DFT results

## self-trapped holes (a peroxide at charge +2) in amorphous In-Ga-Zn oxide (In:Ga:Zn = 2:3:1), on atoms within a few Å of an O site at the top of the valence band, originally bonded to Ga at 1.86 Å, Zn at 1.88 Å, In at 2.06 Å
DD-PBE0 results
remark: a learned potential made the glass; not checked against measurements, and a related check on crystals missed; a single hole may be bound too weakly; one site in one model; a lower form of another sort isn't counted
effective correlation energy U: -0.91 eV

## an O vacancy near the interface of Hf0.5Zr0.5O2/SiO2 on Si(001), 2.1 Å into the amorphous SiO2 from interface 2, the first interface of SiO2 with Hf0.5Zr0.5O2, at a site bonded to 2 Si
HSE06 hybrid DFT results
remark: one site in one model; includes a wider rearrangement of the stack; not converged with the cell's size; this method missed its lab check
effective correlation energy U (charge +1): -0.78 eV

## near-interface oxygen vacancy in a-HfO2/a-Al2O3, 0.9 Å into the amorphous Al2O3 from interface 1, at a site bonded to 2 Al + 1 Hf
HSE06 hybrid DFT results
remark: one site in one model; a lower structure may be missing; this method missed its lab check
effective correlation energy U (charge +1): -0.60 eV

## near-interfacial V_Si center in a SiO2-on-Si(111) stack, 1.5 Å into the Si from interface 2, at a site bonded to 4 Si
r2SCAN meta-GGA results
remark: one site in one model; the defect moves or rebonds away from this site; includes a wider rearrangement of the stack; the carrier is trapped on other atoms nearby; the same calculation in HSE06 missed its lab check
effective correlation energy U (charge 0): 1.06 eV

## carbon interstitial (C_i) in the vicinity of the SiO2–4H-SiC(11-20) interface, 1.3 Å into the amorphous SiO2 from interface 2, bonded to 1 C + 1 H + 1 O + 1 Si at charge +2, bonded to 1 O + 2 Si at charge -2
HSE06 hybrid DFT results
remark: one site in one model; includes a wider rearrangement of the stack; the defect moves or rebonds away from this site; this method missed its lab check
effective correlation energy U (charge 0): 4.17 eV
effective correlation energy U (charge -1): -0.64 eV

## hydrogen interstitial close to the amorphous La2O3/amorphous SiO2 interface, 1.6 Å into the amorphous La2O3 from interface 2, bonded to 1 La + 1 O at charge +1, bonded to 3 La at charge -1
HISS results
remark: one site in one model; the H stays a proton, with its electrons on the stack's own atoms; the same calculation in HSE06 missed its lab check
effective correlation energy U (charge 0): -1.95 eV

## interstitial O near the interface of amorphous SiO2 on amorphous InGaZnO4 (model 2), 0.4 Å into the amorphous SiO2 from interface 2, bonded to 2 O at charge +2, bonded to 1 Si + 2 Zn at charge -2
TASK results
remark: one site in one model; includes a wider rearrangement of the stack; the defect moves or rebonds away from this site; not converged with the cell's size; the same calculation in HSE06 missed its lab check
effective correlation energy U (charge -1): 1.05 eV

## N vacancy near the interface of SiO2 on Si3N4 (model 2), 6.3 Å into the amorphous Si3N4 from interface 2, at a site bonded to 3 Si
HISS results
remark: one site in one model; the same calculation in HSE06 missed its lab check
effective correlation energy U (charge +1): 0.49 eV
effective correlation energy U (charge 0): 1.28 eV

## interstitial H near the interface of Al2O3 on cation-terminated In0.5Ga0.5As(001), 0.4 Å into the amorphous Al2O3 from interface 1, the upper cation-terminated (001) face of In0.5Ga0.5As against Al2O3, bonded to 1 O at charge +1, bonded to 1 In at charge -1
HSE06 hybrid DFT results
remark: one site in one model; includes a wider rearrangement of the stack; the H stays a proton, with its electrons on the stack's own atoms; not converged with the cell's size; a charge may be bound only by the small cell; this method missed its lab check
effective correlation energy U (charge 0): -0.69 eV

## near-interface N_O in an a-Al2O3/a-InGa3Zn2O8 stack, 0.2 Å into the amorphous InGa3Zn2O8 from interface 1, at a site bonded to 1 Al + 1 Ga + 1 Zn
r2SCAN meta-GGA results
remark: one site in one model; includes a wider rearrangement of the stack; not converged with the cell's size; the same calculation in HSE06 missed its lab check
effective correlation energy U (charge +1): -0.56 eV

## hydrogen interstitial close to the amorphous HfO2/amorphous SiO2 interface, 4.0 Å into the amorphous HfO2 from interface 1, bonded to 1 O at charge +2, bonded to 3 Hf at charge -1
TASK results
remark: one site in one model; the H stays a proton, with its electrons on the stack's own atoms; its depth differs with its charge; the same calculation in HSE06 missed its lab check
effective correlation energy U (charge 0): -3.61 eV

## near-interface oxygen vacancy in a-La2O3/a-HfO2, 5.4 Å into the amorphous HfO2 from interface 1, at a site bonded to 3 Hf
r2SCAN meta-GGA results
remark: one site in one model; the carrier is trapped on other atoms nearby; not converged with the cell's size; the same calculation in HSE06 missed its lab check
effective correlation energy U (charge 0): 0.79 eV

## oxygen vacancy near the a-Al2O3/β-Ga2O3(-201) interface, 1.1 Å into the β-Ga2O3 from interface 1, at a site bonded to 3 Ga
TASK results
remark: one site in one model; not converged with the cell's size; the same calculation in HSE06 missed its lab check
effective correlation energy U (charge +1): -0.63 eV

## Ga vacancy near the Si3N4 interface on both polar faces of Al0.25Ga0.75N, 5.8 Å into the Al0.25Ga0.75N from interface 1, the metal face, (0001), of Al0.25Ga0.75N against Si3N4, at a site bonded to 4 N
HISS results
remark: one site in one model; a broken-symmetry spin state; the same calculation in HSE06 missed its lab check
effective correlation energy U (charge 0): 0.18 eV

## hydrogen interstitial close to the amorphous Al2O3/amorphous Si3N4 interface, 0.5 Å into the amorphous Al2O3 from interface 2, bonded to 1 O at charge +1, bonded to 2 Al at charge -1
TASK results
remark: one site in one model; the H stays a proton, with its electrons on the stack's own atoms; its depth differs with its charge; the same calculation in HSE06 missed its lab check
effective correlation energy U (charge 0): -1.62 eV

## Ge on Si's site near the interface of HfO2/SiO2 on Si(001), 0.7 Å into the amorphous SiO2 from interface 2, the first interface of SiO2 with HfO2, at a site bonded to 4 O
HISS results
remark: one site in one model; includes a wider rearrangement of the stack; not converged with the cell's size; the same calculation in HSE06 missed its lab check
effective correlation energy U (charge -1): -1.26 eV